Co2Y4Mg3 (P2/m), +1.5% uniaxial strain parallel to [100]
functional: r2SCAN meta-GGA
lattice parameter a: 7.642 Å
lattice constant b: 3.677 Å
c lattice constant: 8.211 Å
ρ_calc: 4.198 g/cm^3
⟨dNN⟩: 2.769 Å
shortest bond length from Y to its first coordination sphere: 2.674 Å